Computed values

A surface O atom (bonded to Si, and to Hf of the adsorbate; accepting an H bond from O; 0.6 Å below the adsorbate-free surface's top heavy atom; one of 2 alike) beside the adsorbed product of the step O-H* + O-Hf(C5H5)(NMe2)2* → (O)2Hf(C5H5)(NMe2)* + HNMe2 (earlier: HfCp(NMe2)3 binds at O-H and loses NMe2 as HNMe2) on non-crystalline SiO2 carrying 4.1 OH per nm² of surface (θ = 0.69 nm⁻²) was studied in r²SCAN+rVV10 (remark: one small patch, and a learned potential made the glass; the surface is metastable, as it has a lower form; the product may have lower forms), where its bond distance R(O–Si) equals 1.62 Å, its distance from surface O to the bonded Hf atom of the adsorbate equals 2.02 Å and its accepted H-bond length (H···acceptor, O donor) equals 1.66 Å.